Crystal & Symmetry & Case & Method & Result \\
\hline
(0 1 0)-oriented V4Mn3Os surface & No. 47 & - & r2SCAN & surface energy σ 2.40 J/m^2 \\
BiSbTe3 & No. 160 & - & r2SCAN+rVV10 & theoretical density 6.98 g/cc; energy relative to competing phases 2 meV atom⁻¹; E_coh per atom 2.77 eV/atom \\
(01-11)-oriented Sr2(CN2)F2 surface & No. 164 & - & r2SCAN+rVV10 & surface energy σ 0.50 J/m^2 \\
hexagonal ditantalum nitride & No. 162 & - & r2SCAN & volume per atom 13.3 Å³/atom \\
HfVH4 & P4/mmm & - & r2SCAN & modulus of rigidity (G) 71 GPa; Young's modulus 183 GPa \\
Ba4AsBr5 & No. 71 & - & r2SCAN & volume per atom 40.7 Å³/atom \\
BiMnVO5 & P-1 & double counting: following, bands: pbesol, kelvin: 600 & PBEsol+DMFT at 600 K with no U on the anions & relative DMFT spectral weight of the magnetic ions at the poorer gap edge (taken as 0 for no gap or a gap set by a wide band) 2 % \\
CaMg2Ni9 & R-3m & - & r2SCAN & maximum local moment m_max 0.55 Bohr magnetons; net magnetization 0.29 T; absolute value of the spin polarization at EF 50 %; energy gain of the FM state over the most stable alternative spin configuration 18 meV per magnetic atom \\
K2Ge(OH)6 & No. 148 & - & r2SCAN+rVV10 & bulk modulus K 43 GPa \\
Hg2CdTe2S & No. 36 & - & r2SCAN+rVV10 & volume per atom 31.2 Å³/atom \\
AlTa3O9 & No. 188 & - & G0W0 from HSE06 & lowest direct QP gap from one-shot GW starting from HSE06 7.38 eV; excess of the smallest direct quasiparticle bandgap over the fundamental one in one-shot GW from HSE06 0.22 eV \\
BaMg2(PO4)2 & No. 148 & - & r2SCAN & volume per atom 12.1 Å³/atom \\